* MgSb2 (Immm), (101) surface: r2SCAN+rVV10 work function 4.0 eV
* cubic ordered Mg0.25Zn0.75S (P-43m, no. 215): HSE06 hybrid DFT net moment 0.0 μB per atom